DFT results

HSE06 hybrid DFT run on Pd3Ni3AgAu2In6 in R3 finished: computed energy gap = 0.0 eV
HISS run on K2SrCd2O4 in C2/m, (010) surface, 3.7 Å film finished: valence band maximum below the vacuum level = 4.4 eV
HISS run on Ru2CoNiAl4 in I4/mmm, (100) surface, 8.3 Å film finished: mean density of states in a window of roughly ±0.2 eV centred on E_F = 0.368 states/eV per atom
BLYP run on Ni3In4 in C2/m finished: mean density of states in a window of roughly ±0.2 eV centred on E_F = 0.525 states/eV per atom
DFT (PBEsol) run on LuSi in P21/m finished: mean density of states in a window of roughly ±0.4 eV centred on E_F = 0.465 states/eV per atom, Hill shear modulus = 73.38 GPa, aggregate Young's modulus Y (VRH) = 178.1 GPa, Hill-averaged Poisson ratio = 0.213, longitudinal wave velocity of the polycrystalline aggregate = 4.808 km/s, S-wave velocity of the polycrystalline material = 2.902 km/s
rev-vdW-DF2 run on cubic Y2O3, tantalum replacing yttrium (site 1 of 2), 1 in 16 finished: computed widest DOS gap near the Fermi level E_F = 3.620 eV, computed energy gap between occupied and unoccupied states = 0.000 eV; vs measured: undoped Y2O3 (Ia-3): band gap 5.5 eV
DFT (PBEsol) run on V2IrC in P63/mmc, neutral O interstitial, 32-atom cell, from the pure elements (remark: doubtful) finished: formation energy = 0.5 eV
DFT (PBEsol) run on Ba2SrMnS5O in I4mm finished: formation energy = -1.4 eV per atom
MS-B86bl run on Ti2PdSi2 in P4/mbm, (100) surface, 9.3 Å film (remark: doubtful: it includes the strain energy of another functional's geometry) finished: surface energy σ = 2.1 J/m^2
DFT (PBEsol) run on LaScPt2Ge2 in P-3m1 finished: bulk modulus = 124 GPa
PBEsol0 run on Ca3PbGe2O8 in C2 finished: Hill shear modulus = 36.32 GPa, aggregate Young's modulus Y (VRH) = 97.03 GPa, ω_max(Γ) of the simulation cell = 787.6 cm^-1, Hill-averaged Poisson ratio = 0.336, longitudinal wave velocity of the polycrystalline aggregate = 5.395 km/s, S-wave velocity of the polycrystalline material = 2.684 km/s
HSE12s run on FePdNi3 (001) surface in P-1, 10.7 Å film finished: mean density of states in a window of roughly ±0.2 eV centred on E_F = 0.242 states/eV per atom, spin polarisation of the electronic states near the Fermi level = -7.73 %, maximum local spin moment = 3.644 μ_B